First-principles data

1. ZnO (space group Pa-3): HSE computed bandgap energy 1.87 eV; vs measured: ZnO (phase not stated): band gap 3.37 eV (direct, bulk, approximate)
2. CrSi3 (space group P-1): r²SCAN computed bandgap energy 0.00 eV
3. Ti2TaCN2 (space group P-3m1): r²SCAN computed bandgap energy 0.00 eV
4. Fe6Ta4O19 (space group P-31m): HSE computed bandgap energy 3.58 eV
5. Ba3Mo2O9 (space group R-3c): HSE computed bandgap energy 4.22 eV
6. Ni2CuC2 (space group P-3m1): r²SCAN computed bandgap energy 0.00 eV
7. Zr5Al3C2 (space group Cmcm), spin polarisation off: r²SCAN computed bandgap energy 0.00 eV
8. Co6B (space group P4/nbm): r²SCAN computed bandgap energy 0.00 eV
9. GaTi2SbO8 (space group P21/c): r2SCANh computed bandgap energy 3.61 eV
10. HgAs2 (space group P41212): HSE computed bandgap energy 0.68 eV
11. MgCN2 (space group R-3m): r2SCANh computed bandgap energy 5.07 eV
12. tellurium disulfide (space group P212121): r2SCAN+D4 computed bandgap energy 1.18 eV